DFT results

Compound	Space group	Theory	Remark	E_f [eV atom⁻¹]
Nb2NiSi2	Immm	optPBE-vdW	-	-0.64
rubidium silver rhodium fluoride Rb2AgRhF6	Fm-3m	r2SCAN+D3(BJ)	-	-2.27
mercury zinc telluride Hg3Zn2Te5	R3m	DFT-LDA	doubtful: it includes the strain energy of another functional's geometry	-0.21
Hg8S5Te3	P3m1	DFT (PBEsol)	-	-0.14
BaPd3Au2	P6/mmm	MS-B86bl	-	-0.48
ZrIr2Zn intermetallic	P4/mmm	r2SCAN meta-GGA	-	-0.73
potassium cadmium lead oxide K2CdPbO4	P2/m	r2SCAN meta-GGA	-	-1.39
CaGeF6	Fm-3m	r2SCAN meta-GGA	-	-3.30
BaHfAu2Ga2 intermetallic	P-6m2	DFT (PBEsol)	-	-0.63
Mo2AlC MAX phase	-	DFT (PBEsol)	-	-0.22
Hf6CuAg5	Cmm2	r2SCAN+rVV10	-	-0.11
In5AlP4As2	P3m1	PET-MAD-S 1.6 (machine-learned potential)	-	-0.41